compound  space group  functional  result  measured
Cr$_2$LaO$_8$Y  I$\bar{4}$m2, #119  r2SCAN+U  shortest Cr–O bond length 1.69 Å; shortest Y–O bond length 2.36 Å; shortest La–O bond length 2.42 Å  -
Gd$_2$O$_7$Ti$_2$  Cmc2$_1$, #36  r2SCAN  convex hull distance ΔE$_{hull}$ 30 meV per atom; cohesive energy 6.95 eV atom⁻¹; mass density 6.55 g/cm³  Gd2O7Ti2 (Fd-3m): density 6660 kg/m³
Tl3PaI2Br6  C2/m  r2SCAN+rVV10  mean atomic volume 39.7 Å³/atom  -
AuCsGa$_2$  Cmcm, #63  r2SCAN  λ$_{dip}$ (reflectance) 490 nm; reflectivity at the dip 37 %  -